Q: What does DFT-HSE06 give for the (110) surface of Ba2SrCl6 (space group Immm) (8.2 Å film)?
A: The calculated VBM–CBM gap is 6.52 eV.

Q: What does r2SCAN+D3(BJ) give for Te substituting for Se (site 8 of 9) in VPt4SSe9 (space group P3m1) (1 in 27) (remark: doubtful: the cells may differ in a second way, such as a distortion that only some of them made, so their differences needn't come from the stated change)?
A: The density of states within about 0.4 eV of the Fermi energy is 0.240 states/eV per atom, the spin polarization near the Fermi level is 44.70 %, the net μ$_{spin}$ per cell is 4 μ_B and the maximum local spin moment is 1.612 μ_B.